Simulation summary

| Formula | System | Method | Remark | ΔE_seg from the slab center, negative if favorable [eV per Sr] |
|---|---|---|---|---|
| vacuum-separated ZrO2 (111) slab containing 6 cation layers and constructed from the monoclinic structure (space group P21/c) | bare slab, 1 Sr_Zr + 1 V_O per 49 Å² cell, Sr in the topmost cation layer | r2SCAN+rVV10 | this method missed its lab check | -2.011 |